Simulation summary

Formula  Symmetry  Theory  ΔEf [eV/atom]
RhKO₂  R3̄m, rhombohedral  r²SCAN+rVV10  -1.34
HfBaTe₃  Pnma, orthorhombic  HSEsol  -1.37